Simulation summary

According to r²SCAN, the SrAl2H2(01-11) surface (space group P-3m1) (outermost layer H, subsurface Al) has an isotropic part of the surface stress tensor (positive for tension) of 0.4 N/m.
At the r2SCAN+rVV10 level, the antimony trisulfide(100) surface (space group C2/m) (outermost layer S, subsurface SbS) shows an isotropic part of the surface stress tensor (positive for tension) of 0.0 N/m.